Simulation summary

Task: estimate the r2SCAN result for the (10-11) surface of CuScS2 (P3m1) (remark: may be polar).
Answer: surface energy per unit area 0.55 J m-2

Q: What does r2SCAN+rVV10 give for the (01-18) NaSc3Se4 surface (R-3m)?
A: The surface energy per unit area is 0.57 J m-2.

Q: What does r2SCAN give for the (01-18) Ta3C2 surface (R-3m)?
A: The surface energy per unit area is 2.61 J m-2.

Q: What does r2SCAN+rVV10 give for the (010) InTeS surface (P2_1/c)?
A: The surface energy per unit area is 0.43 J m-2.